Computed values

Task: estimate the G0W0 from HSE06 (with r²SCAN's spin-orbit coupling added) result for TlTaCl6 [R-3] (start: HSE06).
Answer: minimum direct G0W0 band gap with spin-orbit coupling (HSE06 starting point) 5.08 eV and difference between the lowest direct and fundamental band gaps (E_dir − E_g) from G₀W₀ on top of HSE06, including SOC 0.16 eV